{"compound": "KFeTe2", "space_group": "C2/c", "system": "Cd substituting for Fe, under +3% of biaxial strain in the (010) plane, 1 in 8", "method": "DFT-r2SCAN", "remark": "doubtful: it includes the strain energy of another functional's geometry", "substitution energy [eV]": 0.14}
{"compound": "CoAl", "space_group": "P4/mmm", "system": "In substituting for Al, under -2% of biaxial strain in the (001) plane, 1 in 16", "method": "DFT-PBE", "a-axis lattice constant [Å]": 2.794, "c-axis lattice parameter [Å]": 2.967, "average of the 8 shortest interatomic distances from the doping site [Å]": 2.534, "change in average atomic volume [%]": 1.998}
{"compound": "VHfO4", "space_group": "Cmmm, no. 65", "system": "titanium incorporated on the hafnium sublattice, 1 out of 4", "method": "DFT-PBEsol", "average DOS within approximately ±0.4 eV of the Fermi level [states/eV per atom]": 0.422, "spin polarization ratio near the Fermi energy [%]": 98.15, "net spin magnetisation per cell [μB]": 4, "maximum local spin moment [μB]": 0.822}
{"compound": "W2CoB2", "space_group": "Immm", "system": "(100) surface, 7.9 Å film", "method": "DFT-PBEsol", "specific surface energy [J/m^2]": 4.27}